The Sb 3d5/2 core level of ordered In0.25Ga0.75Sb (P-43m) was studied in DFT-HSE06, where its VBM-referenced binding energy (BE) equals 524.93 eV.
ordered W0.5Mo0.5Se2 (P-3m1) (at 600 kelvin) was studied in r2SCAN+rVV10, where its median mean free path of heat carriers equals 64 nm, its median group velocity of heat-carrying phonons equals 2.7 km/s and its thermal-conductivity-weighted median phonon lifetime equals 21 ps.